Simulation summary

With PBE, we obtain for PbCdS₂ (P4/mmm) (lattice fixed to that of SnCdS₂) a bulk modulus K of 70 GPa.
With LDA, we obtain for silicon(IV) oxide (R32) a bulk modulus K of 59 GPa. Measurements on SiO2 (amorphous, vitreous silica) find a bulk modulus of 37.4 GPa (298 K).
Calculations on GaBi (F-43m) (on the lattice of GaSb) with PET-OMAD-S (machine-learned potential) yield a bulk modulus K of 65 GPa.
With PBEsol, we obtain for LiMg7 (P-6m2) a bulk modulus K of 35 GPa.